{"formula": "Ru(0001)-p(2×2)-O (θ = 1/4, hcp sites)", "case": "C atom (bonded to 3 H and C) of intact adsorbed Pt(MeCp)Me3, at a coverage of 0.99/nm²", "xc": "RPBE ΔSCF on r2SCAN+rVV10 geometries", "remark": "not checked against measurements; partly dissociated, with a bond stretched by over 18%", "core-level C 1s binding-energy shift (relative to C bonded to 3 H and C in gaseous Pt(MeCp)Me3, after adding the adsorbate-free surface's work function) [eV]": -1.27}
{"formula": "4H-silicon carbide", "sg": "P63mc", "case": "(Mg_Si + Cl_C) complex, 4H polytype, charge +1, on the C site with 4 Si at 1.89 Å and the Si site with 4 C at 1.89 to 1.90 Å, atom: C with 3 Si at 1.81 to 1.83 Å and 1 Mg at 2.01 Å, 2.0 Å from the defect", "xc": "r2SCAN ΔSCF", "remark": "such values missed their lab check", "C 1s binding energy shift with respect to the corresponding site in the pristine bulk [eV]": -0.91, "ΔE_B(C 1s) relative to the perfect-crystal C site average [eV]": -0.88, "initial-state contribution to the C 1s core-level shift relative to the same site in the perfect crystal [eV]": -0.90, "final-state term of the C 1s CLS (referenced to the equivalent site in the defect-free bulk) [eV]": -0.01}
{"formula": "OH-terminated amorphous SiO2 (4.1 OH nm⁻²)", "case": "C atom (in C3H9OSi; bonded to 3 H and Si) of the adsorbed product of the step O-H* + SiHMe(OEt)2 → O-SiHMe(OEt)* + EtOH, at a coverage of 0.69/nm²", "xc": "HSE06 ΔSCF on r2SCAN+rVV10 geometries", "remark": "not checked against measurements; one small patch, and a learned potential made the glass; the surface is metastable, as it has a lower form; the product may have lower forms", "core-level C 1s binding-energy shift (relative to C bonded to 3 H and Si in gaseous SiHMe(OEt)2) [eV]": -0.03}
{"formula": "hydroxylated α-Al2O3(0001), with 15.3 bridging OH per nm²", "case": "C atom (in a molecule with no bond to the surface; bonded to 3 H and C; one of 4 alike) of intact adsorbed Si(OEt)4, coverage 0.73 per nm²", "xc": "PBEsol ΔSCF on r2SCAN+rVV10 geometries", "remark": "not checked against measurements", "core-level C 1s binding-energy shift relative to C bonded to 3 H and C in gaseous Si(OEt)4 [eV]": -0.85}
{"formula": "Si0.5Ge0.5(100) surface with OH bound to the Si atom and H to the Ge atom of each dimer, on alternating sides of the row", "case": "C atom (in C2H5Zn; bonded to 2 H, C and Zn) of reacted ZnEt2 (split into C2H5Zn (on Ge and O) and C2H5 (on Si)), at a coverage of 0.82/nm²", "xc": "r2SCAN ΔSCF on r2SCAN+rVV10 geometries", "remark": "not checked against measurements; one random arrangement of the alloy; other products may be lower", "C 1s XPS binding-energy shift relative to C bonded to 2 H, C and Zn in gas-phase DEZn [eV]": -1.17, "ΔBE_initial(C 1s) vs C bonded to 2 H, C and Zn in gas-phase ZnEt2 [eV]": 0.25, "final-state (screening) part of the C 1s shift (relative to C bonded to 2 H, C and Zn in gaseous ZnEt2) [eV]": -1.42}
{"formula": "bare NiAl(110)", "case": "C atom (in a molecule with no bond to the surface; bonded to 3 H and N; C-N 1.45 Å; one of 2 alike) of intact adsorbed Ta(NMe2)5, coverage 1.08 per nm²", "xc": "RPBE ΔSCF on r2SCAN+rVV10 geometries", "remark": "not checked against measurements; the hole is probably overscreened in this small cell; a charge-transfer final state, so the main line may lie higher", "C 1s binding energy plus the adsorbate-free surface's work function, minus the 1s binding energy of C bonded to 3 H and N in gas-phase Ta(NMe2)5 [eV]": 0.46}
{"formula": "bare monoclinic HfO2(001)", "case": "C atom (bonded to 2 H, C and Al, and to Hf of the surface) of intact adsorbed AlEt3, coverage 0.95 per nm²", "xc": "HSE06 ΔSCF on r2SCAN+rVV10 geometries", "remark": "not checked against measurements; the surface is metastable, as it has a lower form; at best metastable, as a reacted form is lower", "XPS chemical shift of C 1s with respect to C bound to 2 H, C and Al in gaseous triethylaluminium [eV]": 0.01}
{"formula": "bare GaAs(110)", "case": "C atom (bonded to F and 2 C; one of 2 alike) of intact adsorbed hexafluorobutadiene, coverage 0.74 per nm²", "xc": "HSE06 ΔSCF on r2SCAN+rVV10 geometries", "remark": "not checked against measurements; less sure, as electrons probably drifted into a level that the hole pulls down", "shift in C 1s binding energy relative to the C with 2 C and F neighbours in gaseous C4F6 [eV]": -2.35}
{"formula": "zinc-blende indium phosphide", "sg": "F-43m", "case": "(Si_In + C_P) complex, charge 0, atom: C with 1 Si at 1.87 Å and 3 In at 2.30 Å, part of the defect", "xc": "r2SCAN ΔSCF", "remark": "such values missed their lab check; one k-point can split like atoms by about 0.3 eV", "C 1s XPS chemical shift vs. C on the P site (q = -1) [eV]": 0.65, "C 1s BE shift due to initial-state effects, relative to the C-on-P defect at q = -1 [eV]": 0.52, "C 1s XPS shift due to final-state effects (referenced to carbon substituting for phosphorus in the -1 charge state) [eV]": 0.13}
{"formula": "bare (0001)-oriented β-Si3N4 surface", "case": "C atom (bonded to H and 2 C) of intact adsorbed RuCp2, at a coverage of 0.67/nm²", "xc": "r2SCAN ΔSCF on r2SCAN+rVV10 geometries", "remark": "not checked against measurements; the surface is metastable, as it has a lower form; partly dissociated, with a bond stretched by over 18%; less sure, as electrons probably drifted into a level that the hole pulls down", "core-level C 1s binding-energy shift (relative to C bonded to H, 2 C and Ru in gaseous RuCp2) [eV]": -0.16, "final-state (screening) part of the C 1s shift (relative to C bonded to H, 2 C and Ru in gaseous RuCp2) [eV]": -2.01}
{"formula": "bare Cu(111)", "case": "C atom (bonded to 3 H and C; one of 3 alike) of intact adsorbed tBuCOOH, coverage 1.14 per nm²", "xc": "r2SCAN ΔSCF on r2SCAN+rVV10 geometries", "remark": "not checked against measurements; the hole is probably overscreened in this small cell", "core-level C 1s binding-energy shift (relative to C bonded to 3 H and C in gaseous tBuCOOH, a mean over 3 such atoms, after adding the adsorbate-free surface's work function) [eV]": -0.67, "final-state (screening) part of the C 1s shift (relative to C bonded to 3 H and C in gaseous tBuCOOH, a mean over 3 such atoms, after adding the adsorbate-free surface's work function) [eV]": -1.64}
{"formula": "pristine MgO(100)", "case": "C atom (in a molecule with no bond to the surface; bonded to 3 H and Si; one of 6 alike) of intact adsorbed SiMe3(NHSiMe3), at a coverage of 0.71/nm²", "xc": "PBEsol ΔSCF on r2SCAN+rVV10 geometries", "remark": "not checked against measurements", "core-level C 1s binding-energy shift (relative to C bonded to 3 H and Si in gaseous SiMe3(NHSiMe3)) [eV]": -0.82}
{"formula": "Si(100)-(2×1), with one F on each dimer atom", "case": "C atom (bonded to H and 2 C; one of 3 alike) of intact adsorbed pyridine, coverage 0.85 per nm²", "xc": "HSE06 ΔSCF on r2SCAN+rVV10 geometries", "remark": "not checked against measurements; at best metastable, as a reacted form is lower; less sure, as electrons probably drifted into a level that the hole pulls down", "C 1s core-level shift with respect to C with H and 2 C neighbors in free pyridine, mean over 3 such atoms [eV]": 0.99}
{"formula": "adsorbate-free cubic-phase TaN(100) with structural distortion", "case": "C atom (bonded to 3 H and N; one of 4 alike) of intact adsorbed Hf(NEtMe)4, at a coverage of 0.65/nm²", "xc": "RPBE ΔSCF on r2SCAN+rVV10 geometries", "remark": "not checked against measurements; the thin slab distorts; the surface is metastable, as it has a lower form; the slab is probably too thin, so it may be 0.4 eV off; the hole is probably overscreened in this small cell", "core-level C 1s binding-energy shift (relative to C bonded to 3 H and N in gaseous Hf(NEtMe)4, a mean over 4 such atoms, after adding the adsorbate-free surface's work function) [eV]": -1.36}
{"formula": "4H-SiC(11-20)/SiO2 interface structure", "case": "C atom (bonded to 3 Si at 1.77 to 1.78 Å; 2.1 Å from the defect's centre; 5.1 Å into the 4H-SiC from the interface) at a Si vacancy (charge -3; spin moment 1 μB; 6.8 Å into the 4H-SiC from the interface) in a stack", "xc": "r2SCAN ΔSCF on HSE06 geometries", "remark": "atoms' shifts narrowly missed their lab check; one small model of the interface; the mean of any spin-split line", "ΔBE (C 1s, same atom, with defect minus without) [eV]": -3.08}
{"formula": "clean Al(111)", "case": "C atom (in C11H10Co2O5; bonded to H, C and 2 Co) of the adsorbed product of the step CCTBA → CO* + C11H10Co2O5* (CCTBA dissociates at its Co-C bond), at a coverage of 0.91/nm²", "xc": "PBEsol ΔSCF on r2SCAN+rVV10 geometries", "remark": "not checked against measurements; the product may have lower forms; a charge-transfer final state, so the main line may lie higher", "core-level C 1s binding-energy shift (relative to C bonded to H, C and 2 Co in gaseous CCTBA, after adding the adsorbate-free surface's work function) [eV]": -1.88}